Calculated properties

crystal & space group & theory & remark & result & lab value \\
\hline
Ru$_{2}$YB$_{2}$C & I4/mmm, No. 139 & r²SCAN & - & energy of formation -0.4 eV per atom & - \\
zinc tetraphosphide & P4$_{1}$2$_{1}$2, No. 92 & r²SCAN & - & mean electron mass 1.49 electron masses & - \\
ullmannite-type PdSbTe & - & r2SCAN+rVV10 & - & width of the hyperbolic range of photon energy 0.00 eV; chroma C* 7; lightness L* 77; redness a* 2; yellowness b* -7; least plasma energy over polarisations 3.77 eV & - \\
orthorhombic mercuric oxide & - & the Wannier-Mott model (on r2SCAN's masses and permittivity) & - & radius of the exciton by the Wannier-Mott model 6.8 Å; binding energy of the exciton by the Wannier-Mott model 0.188 eV & - \\
bismuth aluminum telluride BiAlTe & R$\bar{3}$m, No. 166 & HSE06+D3 & - & energy of formation -0.2 eV per atom & - \\
platinum dioxide & P$\bar{3}$m1, No. 164 & HSE & - & computed band gap 3.3 eV & - \\
lithium sulfide Li$_{3}$S & P6$_{3}$/m, No. 176 & r²SCAN & - & volume 15 Å³ per atom & - \\
potassium silver vanadium oxide KAgV$_{2}$O$_{6}$ & C2/c, No. 15 & r2SCAN+rVV10 & - & volume 15 Å³ per atom & - \\
lithium magnesium orthosilicate & I$\bar{4}$, No. 82 & HSE & - & net moment 0.0 μB per atom & - \\
NaKB$_{2}$O$_{4}$ & R32, No. 155 & r²SCAN & - & energy of formation -2.4 eV per atom & - \\
lithium palladium silicide Li$_{3}$PdSi$_{2}$ & I4$_{1}$/amd, No. 141 & r²SCAN & - & energy of formation -0.5 eV per atom & - \\
rubidium triiodide & C2/m, No. 12 & rev-vdW-DF2 & - & volume 46 Å³ per atom & - \\
UOCl$_{4}$ & I4/m, No. 87 & an independent-particle absorption spectrum (r2SCAN+D4, shifted to HSE06's gap) & by direct transitions alone, 0.19 eV above the indirect gap & photon energy at which absorption reaches 1 per μm 3.09 eV & - \\
SnK$_{2}$As$_{2}$S$_{6}$ & P$\bar{3}$, No. 147 & r²SCAN & - & electronic permittivity 5.59; lowest optical vibration 64 cm⁻¹; highest vibration at Γ, with the longitudinal shift 404 cm⁻¹; frequency of K in step with its own copies 106 cm⁻¹ & - \\
Na-Sn-Bi compound Na$_{2}$SnBi & P4/mmm, No. 123 & r2SCAN+rVV10 & - & energy of formation -0.3 eV per atom & - \\
chromium(III) chloride & P6$_{3}$/mcm, No. 193 & HSE & - & computed band gap 4.0 eV & CrCl3 (phase not stated): band gap = 3.0 eV (bulk) \\